Computed values

Ga4CdAs4Se (R3m), point defect In_{Cd}, at the allowed chemical potentials that minimize its formation energy
functional: r²SCAN with HSE06 band edges
midgap formation energy: -0.07 eV

TiTeSe (P2/m)
functional: r²SCAN+rVV10
total DOS at the Fermi energy calculated with SOC: 0.32 per eV per atom

GaCdPS (R3m), point defect Li_{Cd}
functional: r²SCAN with HSE06 band edges
remark: further charges may be stable
number of unpaired electrons (q = 0): 1
number of unpaired electrons (q = -1): 0.00

AgCuO2 (C2/m), O vacancy, in equilibrium with the phases into which the crystal would decompose
functional: r²SCAN with HSE06 band edges
defect formation energy at the valence band maximum (q = 0): 1.40 eV
defect formation energy at the valence band maximum (q = -1): 2.21 eV